Computed values

Calculations on the initial uptake of tetrakis(dimethylamido)molybdenum with no inhibitor on bare Mo(110) versus β-Si3N4(0001) with 6.0 OH and 6.0 NH per nm² (precursor at 10 Pa) with transition-state theory on r²SCAN+rVV10 (no better than guessing on published processes) (remark: this method missed its lab check on sticking probabilities; first steps on ideal surfaces, not a film's selectivity; the slab has a lower form; this approach missed its lab check on selectivity; uptake on Mo(110) may be too high; uptake on hydroxylated Si3N4 is rough) yield a log10 of the uptake rate on Mo(110) over that on hydroxylated Si3N4 (150 °C) of 4.1, a log10 of the uptake rate on Mo(110) over that on hydroxylated Si3N4 (250 °C) of 4.8 and a log10 of the uptake rate on Mo(110) over that on hydroxylated Si3N4 (350 °C) of 5.3.